Relaxed structures from a DFT study of the Ga vacancy at the Ga core of the Lomer edge dislocation in GaAs (F-43m)

They can include metastable forms and reference structures, such as a clean host or a free molecule. Learned potentials proposed many of the starting structures, and made any amorphous part.

The defect in the dipole's cell (As280Ga279, charge +3), relaxed in r2SCAN:
559
Lattice="19.9079 -20.1493 -2.0116 19.9108 20.1493 1.9971 0 0 16.0337" pbc="T T T"
Ga 12.621 -6.666 -0.052
As 10.592 -5.339 -0.058
Ga 19.951 -18.002 -0.009
As 22.049 -16.565 -0.013
As 18.074 -16.51 -0.01
Ga 20.443 -12.25 -0.009
Ga 24.436 -12.278 -0.01
Ga 16.547 -12.145 -0.005
Ga 12.635 -11.993 -0.006
As 26.51 -10.877 -0.011
As 18.531 -10.756 -0.007
As 22.454 -10.813 -0.011
As 10.614 -10.691 -0.002
As 14.633 -10.681 -0.003
Ga 8.635 -6.728 -0.007
Ga 16.513 -6.572 -0.01
Ga 20.37 -6.477 -0.011
Ga 24.376 -6.466 -0.011
Ga 28.466 -6.373 -0.012
Ga 32.582 -6.374 -0.013
As 6.751 -5.252 0.049
As 14.509 -5.22 0.001
As 18.349 -5.033 -0.01
As 22.312 -5.025 -0.01
As 26.352 -4.973 -0.011
As 34.698 -4.973 -0.013
As 30.525 -4.853 -0.011
Ga 11.88 -1.255 0.016
Ga 5.55 -0.817 0.039
Ga 15.682 -0.816 0.003
Ga 1.546 -0.739 0.003
Ga 19.687 -0.743 -0.007
Ga 23.724 -0.7 -0.01
Ga 37.327 -0.699 -0.015
Ga 27.818 -0.624 -0.012
Ga 33.234 -0.622 -0.014
Ga 9.483 -1.013 0.3
As 19.549 -19.397 1.997
Ga 18.292 -15.095 1.996
Ga 22.26 -15.138 1.993
As 20.329 -13.673 1.994
As 24.35 -13.739 1.99
As 16.474 -13.518 1.999
Ga 10.621 -9.352 1.999
Ga 18.53 -9.362 1.995
Ga 22.456 -9.367 1.993
Ga 26.499 -9.386 1.993
Ga 30.523 -9.391 1.992
Ga 14.611 -9.313 1.983
As 8.616 -8.03 2.008
As 12.592 -7.984 1.977
As 16.572 -7.931 1.996
As 20.467 -7.9 1.994
As 24.46 -7.926 1.993
As 28.509 -7.87 1.993
Ga 10.606 -4.013 2.003
Ga 14.405 -3.863 2.009
Ga 6.796 -3.84 2.034
Ga 18.169 -3.628 1.999
Ga 22.132 -3.597 1.995
Ga 26.22 -3.519 1.993
Ga 34.826 -3.519 1.992
Ga 30.523 -3.359 1.992
As 8.77 -2.515 2.036
As 12.44 -2.522 2.016
As 5.087 -2.201 2.022
As 16.115 -2.209 2
As 20.048 -2.146 1.996
As 24.056 -2.117 1.994
As 36.989 -2.115 1.989
As 28.222 -2.023 1.993
As 32.827 -2.022 1.991
Ga 8.209 1.942 2.028
Ga 13.034 1.913 2.005
Ga 4.059 2.102 2.004
Ga 17.174 2.099 1.997
Ga 21.188 2.143 1.995
Ga 25.127 2.2 1.995
Ga 35.925 2.203 1.989
Ga 28.793 2.676 1.993
Ga 32.259 2.677 1.991
As 10.615 3.123 2.002
As 6.25 3.469 1.992
As 14.98 3.462 1.992
As 19.092 3.583 1.995
As 23.065 3.633 1.995
As 26.768 3.926 1.993
As 34.283 3.929 1.991
As 30.526 4.274 1.993
Ga 8.601 7.738 2.003
Ga 12.629 7.732 2.001
Ga 16.702 7.865 1.998
Ga 20.695 7.893 1.996
Ga 24.588 7.993 1.995
Ga 28.507 8.152 1.994
As 10.616 9.254 2
As 14.628 9.269 1.998
As 18.685 9.333 1.997
As 22.608 9.389 1.995
As 26.5 9.455 1.997
Ga 24.619 13.557 1.995
Ga 16.763 13.68 1.997
Ga 20.768 13.665 1.993
As 18.831 15.124 1.996
As 22.798 15.114 1.997
Ga 19.945 -17.997 4.002
As 22.04 -16.557 4
As 18.069 -16.505 4.003
Ga 24.437 -12.283 3.997
Ga 20.441 -12.25 3.999
Ga 16.537 -12.132 3.996
Ga 12.635 -11.984 4.003
As 26.509 -10.878 3.997
As 18.529 -10.753 4
As 22.454 -10.815 3.997
As 10.617 -10.679 4.007
As 14.625 -10.66 3.992
Ga 8.628 -6.68 4.007
Ga 12.603 -6.671 4.002
Ga 16.508 -6.566 4.002
Ga 20.375 -6.479 3.999
Ga 24.38 -6.467 3.998
Ga 28.467 -6.372 3.997
Ga 32.578 -6.373 3.996
As 10.61 -5.369 3.993
As 6.723 -5.229 4.011
As 14.507 -5.226 4.005
As 18.359 -5.038 4.001
As 22.319 -5.027 3.999
As 26.355 -4.973 3.997
As 34.691 -4.973 3.995
As 30.524 -4.852 3.996
Ga 9.414 -1.199 4.045
Ga 11.844 -1.22 4.021
Ga 5.541 -0.801 4.023
Ga 15.692 -0.817 4.006
Ga 1.529 -0.737 4.01
Ga 19.698 -0.742 4.001
Ga 23.73 -0.7 3.999
Ga 37.318 -0.698 3.995
Ga 27.82 -0.623 3.998
Ga 33.229 -0.622 3.995
As 7.746 0.54 4.011
As 13.489 0.536 4.005
As 3.669 0.707 4.01
As 17.559 0.7 4.001
As 21.587 0.747 4
As 25.623 0.816 4
As 35.428 0.819 3.994
As 29.283 1.342 3.998
As 31.769 1.343 3.996
Ga 10.614 4.659 4.011
Ga 6.413 4.92 4.005
Ga 14.821 4.911 4
Ga 18.879 5.007 3.999
Ga 22.846 5.047 4
Ga 26.677 5.296 3.998
Ga 34.374 5.3 3.995
Ga 30.527 5.57 3.997
As 8.582 6.226 4.004
As 12.649 6.221 4.002
As 16.788 6.407 3.999
As 20.81 6.473 4
As 24.663 6.623 4
As 28.515 6.829 4
As 32.535 6.832 3.997
Ga 14.638 10.76 4.002
Ga 18.68 10.778 4.001
Ga 22.603 10.781 3.997
Ga 26.513 10.804 3.994
As 16.678 12.221 4.001
As 20.671 12.247 4
As 24.567 12.21 4.005
As 12.63 12.279 4.003
Ga 22.952 16.519 4.009
Ga 19.001 16.552 4.003
As 21.083 18.008 4.001
As 19.55 -19.399 6.005
Ga 18.285 -15.085 6.006
Ga 22.258 -15.137 6.006
As 20.327 -13.67 6.006
As 24.348 -13.737 6.006
As 16.467 -13.504 6.007
Ga 18.534 -9.361 6.005
Ga 22.459 -9.368 6.002
Ga 26.5 -9.386 6.001
Ga 30.523 -9.391 5.999
Ga 10.616 -9.336 6.008
Ga 14.626 -9.33 6.006
As 8.603 -8.021 6.008
As 12.618 -8.011 6.007
As 16.577 -7.933 6.006
As 20.472 -7.902 6.003
As 24.463 -7.927 6.002
As 28.51 -7.87 6
Ga 10.616 -4.026 6.008
Ga 6.827 -3.855 6.009
Ga 14.404 -3.86 6.006
Ga 18.173 -3.627 6.004
Ga 22.136 -3.598 6.003
Ga 26.222 -3.519 6.001
Ga 34.824 -3.52 5.999
Ga 30.523 -3.36 6
As 8.787 -2.52 6.008
As 12.444 -2.523 6.007
As 5.109 -2.21 6.01
As 16.12 -2.212 6.005
As 20.053 -2.147 6.004
As 24.059 -2.117 6.003
As 36.987 -2.116 5.998
As 28.223 -2.024 6.001
As 32.825 -2.023 5.999
Ga 8.197 1.944 6.009
Ga 13.046 1.926 6.006
Ga 4.051 2.115 6.011
Ga 17.18 2.103 6.005
Ga 21.191 2.145 6.005
Ga 25.128 2.201 6.004
Ga 35.922 2.206 5.998
Ga 28.793 2.678 6.002
Ga 32.259 2.679 6.001
As 10.616 3.121 6.008
As 6.243 3.477 6.009
As 14.989 3.471 6.006
As 19.096 3.586 6.005
As 23.068 3.636 6.005
As 26.769 3.929 6.003
As 34.281 3.932 6.001
As 30.525 4.276 6.002
Ga 8.6 7.735 6.008
Ga 12.629 7.73 6.007
Ga 16.701 7.861 6.005
Ga 20.697 7.896 6.003
Ga 24.594 8.002 6.001
Ga 28.51 8.163 6.001
As 10.616 9.252 6.007
As 14.628 9.268 6.006
As 18.683 9.331 6.005
As 22.61 9.393 6.003
As 26.505 9.469 6.002
Ga 24.63 13.584 6.006
Ga 16.756 13.679 6.006
Ga 20.759 13.667 6.006
As 18.818 15.122 6.005
As 22.776 15.108 6.008
Ga 19.95 -18 8.008
As 22.049 -16.564 8.011
As 18.073 -16.508 8.008
Ga 24.434 -12.277 8.007
Ga 20.439 -12.247 8.009
Ga 16.536 -12.13 8.016
Ga 12.634 -11.984 8.011
As 26.509 -10.876 8.006
As 18.528 -10.751 8.011
As 22.452 -10.811 8.008
As 10.617 -10.679 8.009
As 14.624 -10.659 8.021
Ga 8.628 -6.681 8.009
Ga 12.602 -6.671 8.012
Ga 16.508 -6.566 8.009
Ga 20.375 -6.479 8.007
Ga 24.38 -6.467 8.006
Ga 28.467 -6.373 8.005
Ga 32.578 -6.374 8.004
As 10.609 -5.369 8.022
As 6.724 -5.229 8.007
As 14.507 -5.226 8.008
As 18.359 -5.038 8.008
As 22.319 -5.027 8.007
As 26.355 -4.973 8.005
As 34.691 -4.974 8.003
As 30.524 -4.852 8.004
Ga 9.414 -1.198 7.97
Ga 11.845 -1.22 7.993
Ga 5.542 -0.801 7.997
Ga 15.692 -0.817 8.004
Ga 1.529 -0.738 8.012
Ga 19.698 -0.743 8.007
Ga 23.73 -0.701 8.007
Ga 37.318 -0.698 8.002
Ga 27.82 -0.623 8.006
Ga 33.229 -0.622 8.004
As 7.746 0.54 8.006
As 13.49 0.536 8.007
As 3.669 0.706 8.012
As 17.559 0.7 8.008
As 21.587 0.746 8.008
As 25.623 0.815 8.008
As 35.427 0.819 8.002
As 29.283 1.341 8.005
As 31.769 1.343 8.004
Ga 10.614 4.659 8.005
Ga 6.412 4.922 8.013
Ga 14.822 4.912 8.012
Ga 18.88 5.008 8.01
Ga 22.849 5.051 8.009
Ga 26.679 5.301 8.006
Ga 34.374 5.303 8.004
Ga 30.527 5.575 8.005
As 8.582 6.227 8.013
As 12.649 6.222 8.012
As 16.789 6.409 8.013
As 20.812 6.476 8.009
As 24.666 6.63 8.007
As 28.516 6.835 8.006
As 32.537 6.836 8.004
Ga 14.636 10.76 8.01
Ga 18.677 10.776 8.009
Ga 22.603 10.785 8.007
Ga 26.508 10.81 8.006
As 16.674 12.22 8.01
As 20.664 12.244 8.008
As 24.561 12.214 8.007
As 12.629 12.279 8.011
Ga 22.963 16.527 8.008
Ga 19 16.552 8.009
As 21.083 18.005 8.008
As 19.561 -19.402 10.015
Ga 18.292 -15.094 10.012
Ga 22.261 -15.136 10.012
As 20.329 -13.672 10.012
As 24.349 -13.734 10.011
As 16.474 -13.518 10.012
Ga 10.62 -9.352 10.017
Ga 18.53 -9.361 10.015
Ga 22.455 -9.365 10.012
Ga 26.5 -9.385 10.01
Ga 30.523 -9.39 10.009
Ga 14.61 -9.312 10.03
As 8.616 -8.029 10.008
As 12.592 -7.983 10.037
As 16.571 -7.93 10.015
As 20.466 -7.898 10.014
As 24.46 -7.925 10.011
As 28.509 -7.869 10.009
Ga 10.607 -4.013 10.012
Ga 14.406 -3.863 10.004
Ga 6.796 -3.84 9.983
Ga 18.169 -3.628 10.01
Ga 22.132 -3.597 10.011
Ga 26.22 -3.519 10.009
Ga 34.826 -3.52 10.007
Ga 30.523 -3.36 10.008
As 8.77 -2.515 9.979
As 12.441 -2.522 9.998
As 5.087 -2.201 9.998
As 16.115 -2.209 10.01
As 20.048 -2.146 10.012
As 24.056 -2.117 10.011
As 36.989 -2.116 10.007
As 28.222 -2.024 10.01
As 32.827 -2.023 10.008
Ga 8.208 1.944 9.989
Ga 13.034 1.913 10.007
Ga 4.059 2.103 10.017
Ga 17.175 2.1 10.012
Ga 21.188 2.143 10.012
Ga 25.127 2.201 10.012
Ga 35.925 2.204 10.006
Ga 28.793 2.678 10.009
Ga 32.26 2.678 10.008
As 10.615 3.124 10.014
As 6.249 3.47 10.025
As 14.98 3.462 10.021
As 19.092 3.584 10.014
As 23.065 3.634 10.012
As 26.769 3.928 10.009
As 34.283 3.931 10.008
As 30.526 4.275 10.008
Ga 8.601 7.739 10.014
Ga 12.629 7.733 10.014
Ga 16.703 7.867 10.014
Ga 20.698 7.897 10.013
Ga 24.595 8.003 10.012
Ga 28.51 8.164 10.01
As 10.616 9.255 10.016
As 14.628 9.27 10.015
As 18.685 9.335 10.015
As 22.61 9.394 10.011
As 26.506 9.469 10.011
Ga 24.63 13.584 10.007
Ga 16.756 13.679 10.014
Ga 20.759 13.667 10.011
As 18.818 15.121 10.013
As 22.776 15.108 10.008
Ga 9.484 -1.009 11.711
Ga 19.953 -17.999 12.017
As 22.051 -16.562 12.016
As 18.075 -16.509 12.016
Ga 24.436 -12.278 12.015
Ga 20.443 -12.25 12.016
Ga 16.547 -12.145 12.016
Ga 12.635 -11.993 12.02
As 26.51 -10.876 12.014
As 18.531 -10.755 12.017
As 22.454 -10.812 12.015
As 10.614 -10.691 12.017
As 14.633 -10.681 12.016
Ga 8.635 -6.728 12.024
Ga 16.512 -6.572 12.022
Ga 20.369 -6.477 12.019
Ga 24.376 -6.466 12.016
Ga 28.466 -6.372 12.014
Ga 32.582 -6.374 12.013
As 6.751 -5.252 11.969
As 14.509 -5.22 12.012
As 18.348 -5.032 12.019
As 22.312 -5.024 12.017
As 26.352 -4.972 12.014
As 34.698 -4.973 12.012
As 30.525 -4.853 12.012
Ga 11.88 -1.253 11.997
Ga 5.55 -0.816 11.981
Ga 15.683 -0.817 12.007
Ga 1.545 -0.739 12.019
Ga 19.688 -0.743 12.016
Ga 23.724 -0.7 12.015
Ga 37.328 -0.699 12.01
Ga 27.818 -0.624 12.014
Ga 33.234 -0.622 12.012
As 7.724 0.548 12.049
As 13.483 0.535 12.035
As 3.686 0.699 12.03
As 17.55 0.698 12.02
As 21.58 0.744 12.017
As 25.619 0.814 12.016
As 35.434 0.817 12.011
As 29.283 1.34 12.013
As 31.77 1.342 12.012
Ga 10.613 4.668 12.012
Ga 6.413 4.929 12.022
Ga 14.822 4.919 12.016
Ga 18.879 5.008 12.017
Ga 22.846 5.047 12.015
Ga 26.677 5.296 12.013
Ga 34.374 5.3 12.012
Ga 30.527 5.57 12.012
As 8.582 6.231 12.02
As 12.649 6.225 12.019
As 16.789 6.411 12.018
As 20.81 6.474 12.016
As 24.663 6.624 12.013
As 28.515 6.829 12.011
As 32.535 6.832 12.01
Ga 14.637 10.76 12.02
Ga 18.681 10.779 12.019
Ga 22.603 10.782 12.017
Ga 26.512 10.805 12.019
As 16.678 12.221 12.02
As 20.671 12.248 12.018
As 24.567 12.21 12.008
As 12.63 12.28 12.02
Ga 22.952 16.518 12.008
Ga 19.001 16.552 12.016
As 21.083 18.007 12.016
Ga 12.621 -6.666 12.066
As 10.592 -5.339 12.074
As 19.562 -19.403 14.018
Ga 18.292 -15.094 14.021
Ga 22.262 -15.137 14.02
As 20.329 -13.672 14.02
As 24.35 -13.735 14.019
As 16.474 -13.517 14.022
Ga 10.611 -9.367 14.025
Ga 14.641 -9.351 14.023
Ga 18.537 -9.367 14.022
Ga 22.458 -9.367 14.019
Ga 26.501 -9.385 14.019
Ga 30.523 -9.39 14.018
As 8.597 -8.051 14.025
As 12.619 -8.045 14.024
As 16.578 -7.938 14.023
As 20.47 -7.901 14.021
As 24.462 -7.926 14.019
As 28.51 -7.869 14.018
Ga 6.724 -4.061 14.026
As 10.168 -3.901 14.025
Ga 14.303 -3.905 14.023
Ga 18.099 -3.628 14.022
Ga 22.103 -3.596 14.02
Ga 26.21 -3.52 14.018
Ga 34.843 -3.521 14.016
Ga 30.525 -3.363 14.017
As 12.226 -2.608 14.023
As 5.291 -2.183 14.027
As 15.995 -2.211 14.022
As 19.995 -2.15 14.021
As 24.036 -2.119 14.02
As 37.023 -2.118 14.015
As 28.217 -2.025 14.018
As 32.838 -2.025 14.016
Ga 13.04 1.938 14.023
Ga 8.234 1.975 14.026
Ga 4.065 2.112 14.027
Ga 17.175 2.103 14.021
Ga 21.188 2.144 14.02
Ga 25.126 2.2 14.02
Ga 35.926 2.204 14.014
Ga 28.793 2.676 14.017
Ga 32.26 2.678 14.016
As 10.625 3.138 14.024
As 6.255 3.478 14.026
As 14.986 3.475 14.023
As 19.093 3.586 14.021
As 23.065 3.634 14.02
As 26.769 3.927 14.017
As 34.283 3.929 14.016
As 30.526 4.274 14.016
Ga 8.602 7.739 14.025
Ga 12.628 7.733 14.024
Ga 16.702 7.865 14.022
Ga 20.695 7.894 14.021
Ga 24.588 7.993 14.018
Ga 28.507 8.152 14.017
As 10.616 9.255 14.025
As 14.628 9.269 14.023
As 18.684 9.333 14.022
As 22.608 9.389 14.019
As 26.5 9.455 14.015
Ga 24.619 13.558 14.019
Ga 16.763 13.68 14.024
Ga 20.768 13.666 14.024
As 18.831 15.124 14.022
As 22.798 15.114 14.019
As 7.724 0.547 16.002
As 13.482 0.535 16.011
As 3.686 0.699 16.025
As 17.549 0.699 16.023
As 21.579 0.744 16.023
As 25.619 0.814 16.024
As 35.434 0.817 16.017
As 29.283 1.34 16.022
As 31.77 1.342 16.02
Ga 10.613 4.668 16.037
Ga 6.413 4.929 16.03
Ga 14.822 4.918 16.03
Ga 18.878 5.008 16.026
Ga 22.846 5.046 16.024
Ga 26.676 5.294 16.022
Ga 34.376 5.298 16.02
Ga 30.526 5.568 16.022
As 8.582 6.231 16.03
As 12.649 6.225 16.029
As 16.789 6.411 16.027
As 20.81 6.473 16.025
As 24.663 6.623 16.023
As 28.514 6.826 16.022
As 32.536 6.828 16.021
Ga 14.637 10.759 16.028
Ga 18.678 10.775 16.027
Ga 22.597 10.775 16.024
Ga 26.498 10.781 16.023
As 16.677 12.22 16.027
As 20.668 12.244 16.025
As 24.564 12.203 16.023
As 12.63 12.279 16.028
Ga 19.046 16.55 16.026
Ga 23.052 16.508 16.025
As 21.167 18.002 16.025
